- PrMn2Sb3O12 (space group P3): r2SCAN+U (remark: 4f moments left out; the magnetic order is undecided) largest site-resolved magnetic moment 4.24 μB, μ_0M 0.41 T, min(E_non-FM) − E_FM 0.0 meV per magnetic atom
- Np2IrGa8 (space group P4/mmm, tetragonal): r²SCAN largest site-resolved magnetic moment 3.47 μB, μ_0M 0.00 T, abs((N_↑ − N_↓)/(N_↑ + N_↓)) at E_F 0.0 %, min(E_non-FM) − E_FM -55.2 meV per magnetic atom
- full-Heusler Rh2MnSb (space group Fm-3m, cubic): r²SCAN largest site-resolved magnetic moment 4.08 μB, μ_0M 1.04 T, abs((N_↑ − N_↓)/(N_↑ + N_↓)) at E_F 26 %, min(E_non-FM) − E_FM 13 meV per magnetic atom
- LuHfFe4 (space group F-43m, cubic): r²SCAN largest site-resolved magnetic moment 2.49 μB, μ_0M 0.93 T, abs((N_↑ − N_↓)/(N_↑ + N_↓)) at E_F 21 %, min(E_non-FM) − E_FM 130 meV per magnetic atom
- CrAlGe (space group Fdd2, orthorhombic): r²SCAN largest site-resolved magnetic moment 2.71 μB, μ_0M 0.00 T, abs((N_↑ − N_↓)/(N_↑ + N_↓)) at E_F 0.0 %, min(E_non-FM) − E_FM -65 meV per magnetic atom; vs measured: CrAlGe (TiSi2 type, orthorhombic, Fddd): saturation moment per atom 0.138 μB (5 K, Arrott plot)
- LiNiO2 (space group Cc, monoclinic): r²SCAN (remark: the magnetic order is undecided) largest site-resolved magnetic moment 0.83 μB, μ_0M 0.35 T, min(E_non-FM) − E_FM 1 meV per magnetic atom
- HeNiF3 (space group Fm-3m, cubic): r2SCAN+U largest site-resolved magnetic moment 1.56 μB, μ_0M 0.22 T, min(E_non-FM) − E_FM 27.3 meV per magnetic atom
- elpasolite Rb2NaYbF6: r²SCAN (remark: the magnetic order is undecided) largest site-resolved magnetic moment 0.96 μB, μ_0M 0.07 T, min(E_non-FM) − E_FM 0.0 meV per magnetic atom